DFT results

Calculations on a Ge dangling bond (backed by three Si) with added H near the interface of SiO2 on relaxed Si0.75Ge0.25(001) (0.6 Å from interface 2 on the Si₀.₇₅Ge₀.₂₅ side) with HISS (remark: one site in one model; a lower structure may be missing; the same calculation in HSE06 missed its lab check) yield a reaction energy ΔE of passivation by atom exchange with H₂ molecules, for a Fermi level in the middle of the Si₀.₇₅Ge₀.₂₅ band gap (ΔE < 0 if exothermic) of -1.10 eV.
Calculations on the indium–tungsten neutral-atom pair in isolation (zero of energy at infinitely separated atoms, lowest electronic state obtained) with scalar-relativistic CCSD(T) (remark: not checked against measurements) yield a potential energy of interaction with the atoms 0.45 Å apart of 5555.4 eV, a potential energy of interaction with the atoms 0.9 Å apart of 435.4 eV and a potential energy of interaction with the atoms 1 Å apart of 272.9 eV.
Calculations on TaBe₁₂ (No. 139) (cell and coordinates from the r²SCAN meta-GGA) with r2SCAN + SOC yield a product of bulk resistivity and electron mean free path for current along a, with constant mean free path of 20.6 ×10⁻¹⁶ Ω m², a ρλ along the c axis at constant λ of 11.4 ×10⁻¹⁶ Ω m² and a resistivity times electron mean free path (same λ for all states, from the directional mean of the conductivity) of 16.2 ×10⁻¹⁶ Ω m².
Calculations on gaseous Zr(NH2)(NMe2)2⁺ (cation of: amidobis(dimethylamido)zirconium) with ωB97M-V//ωB97X-D3(BJ) yield a ground state multiplicity M of 1.
Calculations on the surface ring cyclo[C(CH₂CH₃)CH₂CH₂CH₂CH₂] on Si-terminated IrSi(011) (in the setting with b < a < c) with optB88-vdW//rev-vdW-DF2 (remark: the same calculation in rev-vdW-DF2 missed its lab check) yield an E_f (vs. CH₄(g), H₂(g)) of 3.91 eV.
Calculations on AlH₃(AsH₃)⁺ → AlH₂(AsH₃)⁺ + H (gas phase) with ωB97M-V//ωB97X-D3(BJ) (remark: not checked against measurements) yield a dissociation energy at 0 K of 0.35 eV.
Calculations on InAs:Cd (F-43m, [Cd] = 1.1×10²¹ cm⁻³, 6.25% of the In sublattice) (periodic dopant array, charge state q = 0, cell fixed to the undoped r2SCAN+rVV10 lattice, no SOC) with HSE06 on r2SCAN geometries (remark: not checked against measurements) yield a valence-band shift ΔE_v relative to the undoped crystal, aligned at the host cores of 0.122 eV, a remaining spectral weight at the top of the valence band of 98 %, a proportion of the VBM wavefunction residing on Cd of 2.8 %, a host-core-aligned shift of the conduction band minimum (CBM) with doping of 0.118 eV, a spectral weight P_Km(k) of the conduction band edge state of 99 % and a Cd contribution to the conduction band minimum of 2.5 %.
Calculations on an interstitial O2 molecule in amorphous In-Ga oxide (In:Ga = 1:2) (at a site beside a void where it rests at charge 0 as a triplet O2 molecule, with O bonded to no metal, and O bonded to no metal, Fermi level at the conduction band minimum, against O2 gas) with r2SCAN meta-GGA (remark: a learned potential made the glass; not checked against measurements, and a related check on crystals missed; without dispersion; one site in one model) yield an E^f (q = 0) of 0.80 eV and an E^f (q = -1) of 0.48 eV.
With HSE06 hybrid DFT, we obtain for a tantalum interstitial defect in B1 PbS a distance between Ta and its nearest neighbor S in the +5 charge state of 2.30 Å.
With B2GP-PLYP-D3(BJ)//ωB97X-D3(BJ), we obtain for I⁺ fragment ion production via e⁻ + CaI₂ → CaI + I⁺ + 2e⁻ in the gas phase (remark: not checked against measurements) an E_th (thermochemical, 0 K) of 13.82 eV.
With transition-state theory on RPBE//r2SCAN+rVV10, we obtain for the etch step (*N)ZrF3 + H2O(g) → *NH + ZrF3(OH)(g) (H2O breaking the last Zr-N back bond; once the site has reacted with 2 HF; Zr in place of the reacting Si atom; the site also has a dative bond to *NH2) on β-Si3N4(0001) with 6.0 NH2 and 6.0 NH per nm² (1.50 nm² cell) (remark: r2SCAN+rVV10 missed its lab check on barriers; the products lie above the transition state) a log10 of the elementary-step rate per free surface site in s⁻¹ from the gas at p = 1 Torr and T = 25 °C of -10.2, a log10 of the elementary-step rate per free surface site in s⁻¹ from the gas at p = 1 Torr and T = 250 °C of -5.3 and a log10 of the elementary-step rate per free surface site in s⁻¹ from the gas at p = 1 Torr and T = 600 °C of -2.7.
Calculations on Al on Si's site next to a vacancy of C in 4H-SiC (P63mc) (4H polytype, charge 0, spin 1/2, on the hexagonal site of C and the quasi-cubic site of Si, about Cs symmetry, nucleus: Al with 3 C at 1.96 to 1.97 Å, part of the defect, 3.11 Å from the atom with the most spin) with HSE06 hybrid DFT yield a ²⁷Al nuclear quadrupole coupling constant (NQCC) of 22.0 MHz, a nuclear quadrupole coupling asymmetry η of 0.11, a ∫(ρ↑ − ρ↓) dV over the atom's Voronoi cell of 0.024 electrons, a net s-electron spin within the atom's projector augmented-wave sphere of -0.002 electrons, a PAW-sphere p spin population of the atom of -0.003 electrons and a d contribution to the site's PAW-sphere spin magnetisation of 0.005 electrons.
Calculations on the nitrogen–iodine neutral-atom pair in isolation (lowest electronic state found, classical scattering, repulsive part of the potential, vs. center-of-mass energy) with scalar-relativistic MP2 (remark: not checked against measurements) yield a cross section for momentum transfer at an energy of 100 eV of 3.15 Å², a cross section for momentum transfer at an energy of 300 eV of 1.82 Å² and a cross section for momentum transfer at an energy of 1000 eV of 0.868 Å².
With RPBE//r2SCAN+rVV10, we obtain for the reaction As (adatom) + Sb (top layer) → As (top layer) + Sb (adatom) (an adatom's exchange into the top layer) on clean GaSb(110) surface (in-plane supercell area 1.58 nm²) (remark: not checked against measurements; a lower path may exist) a reaction barrier of 0.63 eV, a barrier for the reverse reaction of 0.89 eV and an overall kinetic barrier (largest cumulative energy climb between any state and a later one) of 0.75 eV.
Calculations on a 5-layer stack of WS2 in AbA BcB AbA BcB CaC stacking (stacking written from the bottom layer up, anion sites capitalized) with rev-vdW-DF2 with spin-orbit coupling (remark: not checked against measurements) yield a computed band gap of 0.95 eV.
Calculations on gaseous SiCl2(CO) (name: carbonyldichlorosilicon) with ωB97M-V//ωB97X-D3(BJ) yield a C 2p character of the added electron's orbital in the geometry-optimised anion of 39 %, a Si 3p character of the added electron's orbital in the geometry-optimised anion of 21 %, an O 2p character of the added electron's orbital in the geometry-optimised anion of 20 %, a C 2s character of the added electron's orbital in the geometry-optimised anion of 4 %, a proportion of the added electron's orbital lying outside the occupied shells of the free atoms at the optimized anion geometry of 9 % and a r.m.s. radius of the attached electron's orbital in the geometry-optimised anion of 2.0 Å.
With r2SCAN on HSE06 geometries, we obtain for Cr on In's site in bixbyite In2O3 (Ia-3) (charge 0, spin 3/2, on the In site with 6 O at a mean 2.18 Å, about S6 symmetry, nucleus: In with 6 O at 2.13 to 2.24 Å, 3.81 Å from the atom with the most spin, mean of 6 alike) (remark: the isotropic part lacks core polarization) a ¹¹⁵In isotropic hyperfine constant of 13.6 MHz and an axial component of the ¹¹⁵In hyperfine tensor, (A∥ − a_iso)/2 of 0.49 MHz.
Calculations on zinc blende AlN doped with 33.3% Er on the cation sites (fully relaxed, single Al₃₂Er₁₆N₄₈ SQS) with r2SCAN+rVV10 (remark: not checked against measurements) yield a ΔE relative to wurtzite of 97.4 meV per formula unit.
With PBE0-D3(BJ)/SMD//B3LYP-D4, we obtain for the aqueous cleavage of the Si-O bond of Si(OH)2F-OSiH3 (a cluster model of SiO2) by NH2O⁻ (3 further explicit waters, etchant at 1 mol/L, associative path) (remark: this method missed its lab check) a Gibbs free energy of the reactant complex relative to the separated reactants at 25 °C of -43.3 kJ mol⁻¹, a first transition-state free energy referenced to the reactants at infinite separation (silicon–oxygen bond formation, 25 °C) of -0.8 kJ mol⁻¹, a G_rel of the intermediate (adduct, 25 °C, separated reactants as reference) of -25.2 kJ mol⁻¹, a G(TS2) − G(separated reactants) for the Si–O bond-breaking step at 25 °C of 26.5 kJ mol⁻¹ and a free energy of the product complex with respect to the isolated reactants at 25 °C of -19.9 kJ mol⁻¹.
With harmonic transition-state theory on rev-vdW-DF2, we obtain for the ligand detachment step Al(CH₃CH(CH₂)CH₃)2Cl(ad) → Al(CH₃CH(CH₂)CH₃)Cl(ad) + CH₃CH(CH₂)CH₃(ad) on the Al-terminated gamma-TiAl(110) slab (remark: this method missed its lab check on barriers; no saddle, as the path falls straight to the products) a log10 k_fwd (s⁻¹) at 200 °C of 13.0, a log10 k_fwd (s⁻¹) at 300 °C of 13.1, a log10 k_fwd (s⁻¹) at 400 °C of 13.1, a log₁₀(k_−1/s⁻¹), reverse step, per site with θ = 1 for each reacting adsorbate, T = 300 °C of 11.2 and a log10 of the fraction of gas-phase collisions with the surface that lead to reaction at 300 °C of 0.0.
With PBEsol on rescaled r2SCAN geometries, we obtain for a freestanding nanowire (growth direction [100], diameter 0.58 nm) of RuAl (No. 221) (wire stoichiometry Al₃Ru₃, 6 atoms in the 1D unit cell, temperature 300 K, axial current flow) (remark: not checked against measurements) a ballistic conductance at E − E_F = -0.2 eV of 6.63 G₀, a ballistic conductance at E − E_F = -0.1 eV of 6.05 G₀, a ballistic conductance at E − E_F = +0.1 eV of 5.33 G₀ and a ballistic conductance at E − E_F = +0.2 eV of 4.46 G₀.
Calculations on LuNi₄B (No. 191) ((0001)-oriented single crystal, current in the (0001) plane at 90° to [112̄0], completely diffuse boundary scattering at the surfaces) with r2SCAN + a Boltzmann size-effect model (remark: not checked against measurements; its bulk resistivity comes from a calculation that missed its lab check) yield a 295 K resistivity of a 5 nm-thick film of 40.9 micro-ohm cm, a 295 K resistivity of a 10 nm-thick film of 33.9 micro-ohm cm and a 295 K resistivity of a 20 nm-thick film of 30.1 micro-ohm cm.
With RPBE//rev-vdW-DF2, we obtain for the reaction Ru(C2H5)Cp(CO)2* → Ru(C2H4)Cp(CO)2* + H* on Ru(0001) (remark: this method puts whole depositions too far uphill) an energy change of the surface reaction, each species adsorbed on its own of -1.01 eV.
Calculations on Hf₀.₅Zr₀.₅O₂:Si (Pca2₁, Si on 3.12% of cation sites) (stress-free, single Zr₁₆Hf₁₅SiO₆₄ special quasirandom structure, collective polarization reversal through the nonpolar tetragonal intermediate) with HSE06 on r2SCAN+rVV10 geometries (remark: not checked against measurements) yield a polarization reversal barrier of 20.9 meV per formula unit.